DFT results

According to r2SCAN+SOC, neutral V$_\text{Pd}$ (site 3 of 5) in ordered Zr$_{0.25}$Ti$_{0.75}$Pd$_{3}$ (P4/mmm) (32-atom supercell, elemental reference states) (remark: doubtful: it includes the strain energy of another functional's geometry) has a ΔE$_{f}$ of 2.3 eV. At the DFT (LDA) level, neutral H$_\text{i}$ in Ag$_{8}$Ga (I4/mmm) (27-atom host supercell, Ga-rich regime) (remark: doubtful: it includes the strain energy of another functional's geometry) shows a ΔE$_{f}$ of 0.2 eV. At the DFT-HSE06 level, neutral V$_\text{S}$ (site 3 of 3) in NbW$_{2}$S$_{3}$Se$_{3}$ (P3m1) (36-atom supercell, elemental reference states) (remark: doubtful: it includes the strain energy of another functional's geometry) shows a ΔE$_{f}$ of 3.6 eV. At the DFT-PBEsol level, neutral B$_\text{i}$ in Zr$_{3}$InC (Pm$\bar{3}$m) (40-atom supercell, elemental reference states) shows a ΔE$_{f}$ of 0.4 eV. According to DFT-PBEsol, neutral V$_\text{As}$ (site 3 of 3) in InGa$_{5}$As$_{3}$Sb$_{3}$ (Pmm2) (24-atom supercell, elemental reference states) has a ΔE$_{f}$ of 2.8 eV. At the DFT-r2SCAN level, neutral V$_\text{Sr}$ in Sr$_{3}$BiO$_{6}$ (R$\bar{3}$) (40-atom supercell, elemental reference states) shows a ΔE$_{f}$ of 10.5 eV. At the DFT-r2SCAN level, neutral V$_\text{Zr}$ (site 1 of 4) in Zr$_{7}$CN$_{6}$ (C2/m) (42-atom supercell, elemental reference states) shows a ΔE$_{f}$ of 3.1 eV. According to MACE-MPA-0 (machine-learned potential), neutral V$_\text{Au}$ in Ba$_{2}$AuInO$_{4}$ (P4/mmm) (32-atom supercell, elemental reference states) has a ΔE$_{f}$ of 1.1 eV.